DFT results

r2SCAN+D3(BJ) run on ZrSeHI, two-dimensional structure, bilayer, one layer rotated by 180°, Se directly above H (remark: doubtful) finished: ionization potential = 3.19 eV
MACE-MPA-0 (machine-learned potential) run on Sc4CuAuZnAl [R-3m], 2/2 superlattice finished: polycrystalline shear modulus in the Voigt-Reuss-Hill approximation = 40.02 GPa, modulus of elasticity (Hill average) = 102.1 GPa, elastic constant C11 = 142.2 GPa, elastic constant C12 = 51.03 GPa, elastic constant C13 = 35.39 GPa, elastic constant C33 = 153.9 GPa
LDA run on TaNbS4 [P-3m1], 1/1 superlattice finished: cell volume per atom = 17.8 Å³/atom
PBEsol run on Ni2BC [C2/m], 2/2 superlattice finished: bulk modulus = 244 GPa
r2SCAN run on Nb10CuAg [Cmmm], 1/1 superlattice finished: mass per unit volume = 8.747 g/cm^3, mean nearest-neighbour distance = 2.782 Å, lattice parameter a = 4.600 Å, cell length b = 13.44 Å, unit-cell parameter c = 6.759 Å, Cu–neighbour distance averaged over the 14 closest atoms = 3.001 Å
PET-OMat-S (machine-learned potential) run on CaLaCu2Si2Ge2 [Cm], 2/2 superlattice finished: bulk modulus = 77 GPa
PBEsol run on Ni2ZrTi [Pm], 1/1 superlattice finished: E_f = -0.41 eV atom⁻¹
HSE06 run on Sc2Hf4AsP [C2/m], 2 + 2 superlattice finished: density of states within about 0.4 eV of the Fermi energy = 0.598 states/eV per atom